{"compound": "antimony selenobromide", "space_group": "Pnma", "method": "r2SCAN+rVV10 shifted to the HSE06 gap", "refractive index at 589 nm for light polarized along a": 3.12, "refractive index nb at 589 nm": 3.66, "real part of the refractive index for E ∥ c at 589 nm": 3.56}
{"compound": "Co2P", "space_group": "Fm-3m", "method": "r²SCAN", "G-modulus [GPa]": 125, "E-modulus [GPa]": 320, "Poisson's ratio": 0.28, "ρ_calc [g cm⁻³]": 7.43, "bulk modulus B [GPa]": 244, "AU": 0.36, "measured": "Co2P (Pnma): density = 7.55 g/cm³ (X-ray)"}